unsupported 6-cation-layer HfO2 (100) slab cleaved from the antipolar Pbca phase, indexed on a 10.0 × 5.2 × 5.0 Å cell, in-plane lattice relaxed, with areas as cut, bare / r2SCAN+rVV10 (remark: not checked against measurements) / cation Bader charge averaged over cation layer 1 on both sides (layer 1 = outermost) 2.57 e / cation Bader charge averaged over cation layer 2 on both sides (layer 1 = outermost) 2.65 e / cation Bader charge averaged over cation layer 3 on both sides (layer 1 = outermost) 2.66 e
isolated ZrO2(111) slab of 5 cation planes built from the cubic P-43m phase, with 1 HF taken up on each face per 45 Å² cell / r2SCAN+rVV10 (remark: not checked against measurements; the film left that phase as it relaxed, and what it became depends on the search) / cation Bader charge averaged over cation layer 1 on both sides (layer 1 = outermost) 2.68 e / cation Bader charge averaged over cation layer 2 on both sides (layer 1 = outermost) 2.69 e / cation Bader charge averaged over cation layer 3 on both sides (layer 1 = outermost) 2.69 e
freestanding (101)-oriented Hf0.5Zr0.5O2 thin film 5 cation layers thick, cut from the ferroelectric orthorhombic Pca2_1 phase, polar axis c, Hf and Zr in alternate planes, bare / r2SCAN+rVV10 (remark: not checked against measurements; it may have no barrier to the lower form; only metastable) / mean cation q_Bader (cation layer 1 from the +P face) 2.58 e / mean cation q_Bader (cation layer 2 from the +P face) 2.65 e / mean cation q_Bader (cation layer 3 from the +P face) 2.67 e / mean cation q_Bader (cation layer 4 from the +P face) 2.65 e / mean cation q_Bader (cation layer 5 from the +P face) 2.58 e